First-principles data

Task: estimate the r2SCAN+rVV10 result for N substituting for O in Cs$_{4}$RhO$_{4}$ (I4/m) (1 of 16 replaced) (remark: not the ground state).
Answer: ΔE$_{sub}$ 4.0 eV